{"compound": "bare Mo(110)", "system": "reaction C5H9O* → C4H9* + CO* at a full inhibitor layer of pivalic acid (bound by tBuCOOH → C5H9O* + O* + ½ H2; 2.6 per nm²), 1.54 nm² cell", "method": "transition-state theory on r2SCAN+rVV10", "remark": "this method missed its lab check on layers' densities and losses", "Arrhenius activation energy of the forward reaction (250 °C) [eV]": 1.69, "log10 of the prefactor of the forward reaction in s⁻¹ (250 °C)": 13.3, "log10 of the rate constant of the forward reaction in s⁻¹ (250 °C)": -3.0, "log10 of the forward rate per site in s⁻¹, ignoring the reverse reaction (250 °C)": -3.0}
{"compound": "SiOCH, modeled as methylated amorphous SiO2 with 2.8 Si-CH3 and 1.4 OH per nm²", "system": "inhibitor layer of butylphosphonic acid (bound by BuPO3H2 + OH* → PC4H10O3* + H2O), supercell area of 1.45 nm²", "method": "optB88-vdW//r2SCAN+rVV10", "remark": "r2SCAN+rVV10 missed its lab check on layers' densities and losses; another form might fill its gaps; one patch of a glass that a learned potential made; the slab may have a lower form", "reaction energy per added molecule (from 0 to 0.7 per nm²) [eV]": -0.73, "reaction energy per added molecule (from 0.7 to 1.4 per nm²) [eV]": 0.27}
{"compound": "amorphous phase of In-Ga-Zn-O with 2:1:2 cation stoichiometry", "system": "Zn atom (bonded to 4 O at 1.90 to 2.01 Å), pristine, quenched model 1", "method": "LAK on r2SCAN geometries", "remark": "such values missed their lab check; a learned potential made the glass", "quadrupole coupling C_Q of ⁶⁷Zn [MHz]": -22.0}
{"compound": "InGaZnO4 (amorphous, low density, 5.24 g/cm³)", "system": "24 Ga atoms, pristine, quenched model 7", "method": "LAK on r2SCAN geometries", "remark": "such values missed their lab check; a learned potential made the glass", "mean size of the quadrupole coupling C_Q of ⁷¹Ga (over all) [MHz]": 17.5, "mean size of the quadrupole coupling C_Q of ⁷¹Ga (over the 22 bonded to 4 O) [MHz]": 17.6}
{"compound": "interstitial Na atom in organosilicate glass (SiCOH) with 25% CH2 bridges", "system": "q = 0 e, averaged over the simulation cells", "method": "DD-PBE0 on r2SCAN geometries", "remark": "not checked against measurements; the glass is a bond-switching model; charge or spin leaves the guest in some cells; an electronic state is unsure", "barrier to migrate 10 Å from its lowest site [eV]": 0.59}
{"compound": "the aqueous reaction NH3 + Si(OH)(NHSiH3)3 → SiH3(NH2) + Si(OH)(NH2)(NHSiH3)2", "system": "undissociated molecules at 1 mol/L in pure water, no explicit solvent", "method": "PBE0-D3(BJ)/SMD//B3LYP-D4", "remark": "checked against only a few measurements", "Gibbs energy of reaction at 25 °C [kJ/mol]": 13.5}
{"compound": "TS for inward diffusion of N at Ir(111)", "system": "the most weakly bound atom of an adsorbed layer of 10.3 N atoms/nm² (6 per cell), with the others left on the surface, between its most stable site up to 2.15 Å deep and that 2.15 to 4.3 Å deep", "method": "rev-vdW-DF2", "height of N above the clean surface's top atoms [Å]": -2.21, "distance from N to the nearest Ir [Å]": 1.83, "distance from N to the nearest other N of the layer [Å]": 4.27, "Bader charge of N [e]": -0.75}
{"compound": "Mo-for-Al substitution at the Σ5 (310)[001] symmetric tilt grain boundary in RhAl of CsCl type", "system": "area per solute atom of 0.84 nm²", "method": "RPBE", "remark": "not checked against measurements", "Rice-Wang change in the work of separation per solute atom (negative if embrittling) (solute at its most stable site on either fracture surface) [eV]": 0.35}
{"compound": "Ti(CH3)I3(ads) → TiI3(ads) + CH3(ads) on γ-TiAl(110) with Al termination", "method": "r2SCAN+rVV10//rev-vdW-DF2", "remark": "the same calculation in rev-vdW-DF2 missed its lab check; the energy of spin polarization is rev-vdW-DF2's; the slab's lower magnetic state isn't used", "activation barrier from the adsorbed reactant [eV]": 0.57}
{"compound": "gas-phase dissociation SiH2Ph → SiHPh + H", "method": "CCSD(T)//ωB97X-D3(BJ)", "remark": "not checked against measurements", "bond dissociation energy at 0 K [eV]": 2.76}
{"compound": "decomposition SiHCH2CHCH2* → SiCH2CHCH2* + H* over MnP-structured RhSi (011), Si termination, axes b < a < c", "method": "RPBE//rev-vdW-DF2", "remark": "not checked against measurements", "reaction energy (each species adsorbed separately) [eV]": -0.18}
{"compound": "subsurface interstitial O under the Al/Sc-terminated Al3Sc(111) surface", "system": "1.1 O atoms/nm², most stable site 2.15 to 4.3 Å deep", "method": "rev-vdW-DF2", "vibrational frequency of O in the fixed host (lowest of three modes) [cm⁻¹]": 384, "vibrational frequency of O in the fixed host (middle of three modes) [cm⁻¹]": 448, "vibrational frequency of O in the fixed host (highest of three modes) [cm⁻¹]": 460}